DFT results

Within r2SCAN meta-GGA, a CuInP₂S₆-type monolayer of CuBiP₂S₆ (relaxed from a polar starting point, upward polarization) (remark: the same calculation in r2SCAN+rVV10 missed its lab check; another form is lower than the polar one) is found to have a signed offset of the mobile cation above the layer's midplane of 1.386 Å.
Within DFT (PBEsol), a CuInP2S6-type monolayer of CuInP2Se6 (at +1% biaxial strain, relaxed from a polar start, dipole pointing up) (remark: the same calculation in r2SCAN+rVV10 missed its lab check) is found to have a signed offset of the mobile cation above the layer's midplane of 1.297 Å.